Computed values

1. Ca2Al2O5 (space group Ima2, #46): DFT (r2SCAN) heat of formation -3.3 eV per atom [observed: Ca2Al2O5 (phase not stated): formation enthalpy = -707 kcal/mol (298 K)]